DFT results

In<sub>4</sub>As<sub>3</sub>Sb (Cm)
functional: PBE
remark: doubtful: it includes the strain energy of another functional's geometry
formation energy: -0.17 eV/atom

CaIn<sub>2</sub>Si<sub>2</sub> (P4mm)
functional: PBE+D3(BJ)
formation energy: 0.11 eV/atom